Computed values

r²SCAN predicts that HfTiN [Cmmm, No. 65] (elements: metals) has a lowest formation energy of an AB + BA antisite defect pair of 0.40 eV. r²SCAN predicts that a (21-31)-oriented Zr5Al3C surface [P6_3/mcm, No. 193] has a specific surface energy of 1.91 J/m^2. r²SCAN gives a (102)-oriented CuHg2BSe4 surface [I-4, No. 82] a specific surface energy of 0.23 J/m^2. r²SCAN+rVV10 predicts that Sr4BiNTe [I4mm, No. 107] has a computed energy band gap of 0.92 eV. r²SCAN's bands fitted to HSE06's (with spin-orbit coupling) predicts that La3GaO6 [Cmc2_1, No. 36] has a band gap used in the calculation (HSE06 with spin-orbit coupling) of 5.47 eV. r²SCAN gives ordered Sn0.25Ge0.25Si0.5 [I-42d, No. 122] an atomic volume of 24.1 Å3/atom. HSE predicts that Ce2OS2 [P21/c] has a computed minimum direct energy gap of 2.76 eV and a computed Eg (with SOC) of 2.69 eV. DFT-LDA predicts that a (301)-oriented Ni5Rh4 surface [I4/mmm, No. 139] has a specific surface energy of 2.45 J/m^2. r²SCAN+rVV10 gives Sc5SiTe4 [I4/m] an atomic volume of 24.5 Å3/atom. r²SCAN gives V2Mn3Ga [P-3m1, No. 164] a maximum local moment m_max of 3.07 Bohr magnetons, a μ0M of 0.63 T and an abs(P(EF)) of 1 %. r²SCAN predicts that Zr2PdSb3 [P-4m2, No. 115] has a bulk modulus B0 of 106 GPa. r²SCAN gives Ti5AlSb2 [I4/mcm, No. 140] an average interband ε2 from 800 to 2500 nm of 36.7, a ⟨σ_abs⟩/V over the 700–1350 nm band for a small sphere in H₂O of 6.0 μm² per μm³ and a ⟨σ_abs⟩/V over the 400–700 nm band for a small sphere in H₂O of 15.9 μm² per μm³. r²SCAN gives TaV2W2Si10 [P6222] a ΔHf of -0.37 eV per atom. linear response in r²SCAN gives hexagonal Laves phase ScRu2 an electron-phonon coupling strength of 0.87. r²SCAN+rVV10 predicts that Pb4SnTe5 [R-3m, No. 166] has a density of 7.81 g/cm³, an energy above the lowest-energy combination of other phases of 3 meV/atom and an atomisation energy per atom of 3.29 eV per atom. GGA-PBEsol predicts that Y2Zn17 [R-3m] has a bulk modulus B0 of 97 GPa. r²SCAN predicts that a (111)-oriented Zr2CuGe4 surface [Cmcm, No. 63] has a specific surface energy of 1.54 J/m^2. r²SCAN+rVV10 gives SbSe2 [Cmc2_1, No. 36] a computed energy band gap of 0.45 eV. Meep, on r²SCAN+U with the gap of HSE06 gives gamma-Fe2SiO4 [Fd-3m] a WGP extinction ratio at 248 nm of 2.7 dB and a wire-grid polarizer transmittance at 248 nm of 89 %. r²SCAN gives BiTiO4 [P-1, No. 2] a lattice thermal conductivity along the most conductive direction at 300 K (BTE, r2SCAN) of 3.29 W/mK. r²SCAN gives TaAu4 [I4/mmm, No. 139] an energy width of the hyperbolic regime of 0.00 eV, a chroma C* of 18, a CIELAB lightness of 81.4, a red–green coordinate a* of 3, a b* value of 17 and a lowest plasma energy Ep over electric-field directions of 5.50 eV. r²SCAN+U gives ilmenite-type manganese metastannate (remark: without scattering by spins) a κph,a (300 K, r2SCAN+U BTE) of 9.35 W/mK, a b-axis κL at 300 K from the phonon BTE with r2SCAN+U of 9.35 W/mK, a c-axis lattice thermal conductivity at 300 K from the Boltzmann transport equation with r2SCAN+U of 6.98 W/mK, a lattice thermal conductivity along the most conductive direction at 300 K (BTE, r2SCAN+U) of 9.35 W/mK and a r2SCAN+U BTE mean phonon thermal conductivity at 300 K neglecting phonon-isotope scattering of 8.63 W/mK. r²SCAN gives Gd3AlS6 [Cmc2_1, No. 36] a shear elastic modulus of 31 GPa and a Young's modulus of 81 GPa. r²SCAN+rVV10 gives Ba2CdSe3 [Pnma, No. 62] a κL along a at 300 K (BTE, r2SCAN) of 1.23 W/mK, a lattice thermal conductivity along the b axis at 300 K (BTE, r2SCAN) of 1.94 W/mK, a phonon thermal conductivity along the c axis at 300 K from r2SCAN Boltzmann transport calculations of 1.08 W/mK, a Λ50 at 300 K (phonon BTE, r2SCAN) of 21.0 nm, an isotope-pure κph at T = 300 K, averaged over directions (BTE, r2SCAN) of 1.43 W/mK and a 4ph scattering rate Γ_4ph normalised by the total rate for heat-carrying modes at 300 K (BTE with r2SCAN force constants) of 7.5 %.